Crystal  Symmetry  Theory  Result
Zn2Pd3La  P6/mmm, #191  r2SCAN meta-GGA  mean Bader charge (La) 1.61 e; mean Bader charge (Pd) -0.66 e; mean Bader charge (Zn) 0.18 e
MnBi2F8  C2/m, #12  r²SCAN+U  largest spin moment within a sphere 4.35 μB